DFT results

* monolayer SnO on Cu(110): r²SCAN+rVV10 unrelaxed work of separation 1.21 J/m², spacing 2.18 Å, work function of the contact 4.50 eV, change of vacuum level on adding the sheet -0.656 eV
* NaCl (100) with a Sr2ZnN2 (001) overlayer: r²SCAN+rVV10 with HSE06 band edges valence offset (film less substrate) 3.84 eV, conduction offset (film less substrate) -1.23 eV
* ZrTe2 (0001)/TiW (111) [bcc (111)]: r²SCAN+rVV10 work of separation 1.98 J/m², shortest distance across 2.79 Å, contact potential 1.49 eV
* I-42d CuAlSe2(101) on P63mc CdSe(11-20): r²SCAN+rVV10 with HSE06 band edges valence offset (film less substrate) 0.386 eV, conduction offset (film less substrate) 1.24 eV